First-principles data

yttria (P42/nnm)
functional: SCAN
remark: doubtful: it includes the strain energy of another functional's geometry
energy relative to the P42/mcm phase: 139.1 meV atom⁻¹